First-principles data

Task: estimate the rev-vdW-DF2 result for Bi2AsS2 [C2/m].
Answer: formation energy per atom -0.27 eV atom⁻¹

Q: What does HSE give for MoAlO3 [R3c] (temperature: 300)?
A: The four-phonon scattering fraction for heat-carrying phonons at 300 K (BTE, HSE06) is 4.9 % and the κ-weighted median phonon MFP (HSE06, BTE, 300 K) is 49.3 nm.

Q: What does r²SCAN give for β-Y2Si2O7 [C2/m]?
A: The crystal density is 4.01 g/cm3, the signed distance to the hull of all other phases (positive above) is -23 meV/atom and the cohesive energy is 6.91 eV atom⁻¹.
Experiment gives it a density of 4.02 g/cm³ (β, theoretical (X-ray) density).

Task: estimate the r²SCAN result for Fe2Dy3B10 [P2/m].
Answer: crystal density 7.71 g/cm3, signed distance to the hull of all other phases (positive above) 58 meV/atom and electronic density of states at the Fermi level N(E_F) 0.24 per eV per atom

Task: estimate the r²SCAN result for Al9Ga6Mg3Sc2 [R-3m].
Answer: spectral bandwidth of optical hyperbolicity 0.00 eV, chroma in the L*a*b* color space 1, L* value 89, color coordinate a* 1, CIELAB b* -1 and lowest plasma energy E_p over electric-field directions 4.40 eV

Q: What does r²SCAN give for Mg6Pt5H7 [C2/m]?
A: The V/N is 11.3 Å^3/atom.

Q: What does r²SCAN+rVV10 give for indium monobismuthide [P-6m2]?
A: The net magnetic moment μ is 0.00 μB per atom.

Q: What does Boltzmann transport in two models of scattering (r²SCAN's bands fitted to HSE06's, with spin-orbit coupling) give for hexagonal WSi2 [P6222]?
A: The two-signed thermopower at 600 K is 7 μV K⁻¹.